DFT results

Si2N2O (Cmc2_1), aluminum at the silicon position, charge -1, atom: O with 1 Si at 1.58 Å and 1 Al at 1.72 Å, 1.7 Å from the defect | r2SCAN ΔSCF (remark: such values missed their lab check) | ΔEB(O 1s) relative to the perfect crystal -1.78 eV | initial-state O 1s binding-energy shift with respect to the pristine crystal -1.75 eV | final-state term of the O 1s CLS (referenced to the defect-free bulk) -0.03 eV
amorphous In-Ga-O with In:Ga = 3:1, O atom (neighbours Ga at 1.83 Å (which has 4 O), In at 2.11 Å (5 O), In at 2.19 Å (6 O)), pristine structure from quench run 1 | r2SCAN ΔSCF (remark: not checked against measurements; a learned potential made the glass) | O 1s binding energy relative to the average for oxygen in the defect-free film 0.58 eV
amorphous InGaZnO4 of low density (5.53 g/cm³), O atom (neighbours Ga at 1.83 Å (which has 5 O), Zn at 1.90 Å (4 O), Zn at 1.91 Å (4 O)), defect-free, quenched sample 7 | r2SCAN ΔSCF (remark: not checked against measurements; a learned potential made the glass) | O 1s binding energy relative to the average for oxygen in the defect-free film -0.26 eV
amorphous HfO2 and amorphous SiO2 between TiN(001) electrodes with 1.7 more O per nm², added O atom (bonded to 1 Ti at 1.70 Å and 1 Si at 1.81 Å with an angle of 160°; 2.0 Å into the amorphous SiO2 from the electrode's outer plane) at interstitial O (2.0 Å into the amorphous SiO2 from the electrode's outer plane) in a stack | LAK ΔSCF on r2SCAN geometries (remark: atoms' shifts narrowly missed their lab check; one small model of the interface; the shift's zero is unsure by a few tenths of an eV; includes this model's interface dipole) | O 1s CLS vs. the mean BE 3–5.5 Å from the metal in defect-free a-HfO2 -1.80 eV
monoclinic ZrO2 (P21/c), As on O's site, charge +1, on the O site with 3 Zr at 2.05 to 2.16 Å, atom: O with 1 As at 1.97 Å and 3 Zr at 2.13 to 2.35 Å, 2.0 Å from the defect | HSE06 ΔSCF on r2SCAN geometries (remark: such values missed their lab check) | O 1s XPS chemical shift vs. the equivalent site in the defect-free crystal 1.04 eV | ΔEB(O 1s) relative to the perfect-crystal O site average 0.79 eV
Al2O3 (amorphous) on Ga2O3(-201) (β phase), O atom (bonded to 3 Al at 1.74 to 1.90 Å; 2.6 Å from the defect's centre; 4.7 Å into the amorphous Al2O3 from the interface) at an O vacancy (charge +2; 5.4 Å into the amorphous Al2O3 from the interface) in a stack | r2SCAN ΔSCF on HSE06 geometries (remark: atoms' shifts narrowly missed their lab check; one small model of the interface; the glass has partly ordered; includes a wider rearrangement of the stack; atoms move off their sites) | EB(O 1s, with defect) − EB(O 1s, same atom without defect) 0.68 eV
amorphous In-Ga-Zn oxide (In:Ga:Zn = 1:3:2), O atom (neighbours Ga at 1.80 Å (which has 4 O), In at 2.05 Å (5 O), Zn at 2.18 Å (5 O); 2.7 Å from the defect) at interstitial H (charge -1; as H on metal; nearest metals Zn at 1.6 Å, Ga at 1.8 Å, Zn at 2.8 Å, Zn at 2.9 Å and Ga at 2.9 Å) | HSE06 ΔSCF on r2SCAN geometries (remark: not checked against measurements; a learned potential made the glass; usually not the lowest form at this charge; without the cell's charged background, about 0.2 eV higher per unit of positive charge) | O 1s binding energy relative to the average for oxygen in the defect-free film -0.73 eV
0.25 ML O(hcp)/Ru(0001)-(2×2), O atom (bonded to Ru) of intact adsorbed RuO4, surface concentration Γ = 0.99 nm⁻² | RPBE ΔSCF on r2SCAN+rVV10 geometries (remark: not checked against measurements; partly dissociated, with a bond stretched by over 18%; at best metastable, as a reacted form is lower) | O 1s core-electron binding energy shift (ΔCEBE) relative to O bound to Ru in an isolated RuO4 molecule once the adsorbate-free substrate's work function is added -4.39 eV